{"formula": "TiPdCuAu", "sg": "I-4m2", "xc": "PBEsol+SOC", "density of states within about 0.2 eV of the Fermi energy [states/eV per atom]": 0.772, "largest on-site spin moment [μ_B]": 0.296, "maximum absolute m_orb over all atomic sites [μ_B]": 0.052}
{"formula": "Mg2HfO4", "sg": "C2/m", "case": "-2.25% biaxial strain in the (100) plane", "xc": "r2SCAN", "energy relative to the unstrained structure [meV per atom]": 10.88, "average in-plane stress (tensile positive) [GPa]": -6.090}
{"formula": "Pt8NiAu", "sg": "#83", "xc": "r2SCAN", "density of states within about 0.4 eV of the Fermi energy [states/eV per atom]": 1.073, "spin polarization P close to the Fermi level [%]": -13.18, "Γ-point frequency of the computational cell's topmost phonon branch [cm-1]": 189.4, "largest on-site spin moment [μ_B]": 1.121, "excess enthalpy over a mechanical mixture of I4/m Pt4Au and I4/m Pt4Ni [meV per atom]": -5.978}
{"formula": "Mg2YSi2", "sg": "#123", "xc": "HSEsol", "remark": "without LO-TO splitting", "highest phonon wavenumber at q = 0 (without LO–TO splitting) [cm-1]": 496}
{"formula": "FeO", "sg": "#131", "xc": "r2SCAN+SOC", "remark": "not the ground state", "net magnetization [Bohr magnetons per atom]": 1.0}
{"formula": "BAl2InN3P", "sg": "Amm2", "xc": "PBEsol", "excess enthalpy over a mechanical mixture of Amm2 BAl3N3P and Amm2 BIn3N3P [meV per atom]": -15.13}
{"formula": "GaAl2P2Sb", "sg": "#119", "xc": "PBEsol", "hole eff. mass (directional harmonic avg.) [mₑ]": 0.224, "G_VRH [GPa]": 39.64, "Young's modulus (Voigt–Reuss–Hill average) [GPa]": 100.6, "elastic tensor component C11 [GPa]": 134.4, "elastic tensor component C12 [GPa]": 29.08}
{"formula": "Mn5Si", "sg": "#65", "xc": "PBEsol+DMFT", "largest paramagnetic-state d-shell local moment at long times [μ_B]": 2.387, "maximum short-time (τ = 0) d-shell moment [μ_B]": 2.837}